Computed values

| Crystal | Symmetry | Method | Result |
|---|---|---|---|
| VP | Pnma | DFT (r2SCAN) | imaginary part of the interband dielectric function at 3 eV 12; imaginary part of the interband dielectric function at 5 eV 13 |
| Sc2NiGeO6 | #146 | r²SCAN+U | volume per atom 10.6 Å3/atom |